First-principles data

Calculations on an O atom (bonded to 2 Ga and 1 Zn at 1.85 to 1.92 Å) in low-density amorphous InGaZnO4 (5.24 g/cm³) (quenched sample no. 7, free of defects) with r²SCAN with semicore states (remark: such values missed their lab check; a learned potential made the glass) yield a nuclear quadrupole coupling constant C_Q of ¹⁷O of 4.75 MHz.